Computed values

An O atom (bonded to 2 In and 1 Ga; 2.67 Å from the defect) at an O vacancy (charge +2; the missing O was bonded to 1 Ga and 3 Zn; nearest metals Zn at 1.8 Å, Ga at 2.0 Å, Zn at 2.8 Å, Zn at 2.8 Å and In at 3.5 Å) in amorphous InGaZnO4 of low density (5.24 g/cm³) was studied in HSE06 on r2SCAN geometries (remark: such values missed their lab check; a learned potential made the glass; includes a lasting rearrangement of the glass), where its ¹⁷O quadrupolar coupling constant C_Q equals 5.75 MHz.